- gaseous SiBr(OMe)2, name: bromodimethoxosilicon: G0W0@ωB97X-D3(BJ)//ωB97X-D3(BJ) (remark: not checked against measurements) binding energy of occupied level 13 (counted from the highest, with levels of like energy grouped) 16.2 eV, binding energy of occupied level 14 (counted from the highest, with levels of like energy grouped) 16.8 eV, binding energy of occupied level 15 (counted from the highest, with levels of like energy grouped) 18.1 eV, binding energy of occupied level 16 (counted from the highest, with levels of like energy grouped) 22.7 eV, binding energy of occupied level 17 (counted from the highest, with levels of like energy grouped) 23.3 eV, binding energy of occupied level 18 (counted from the highest, with levels of like energy grouped) 24.0 eV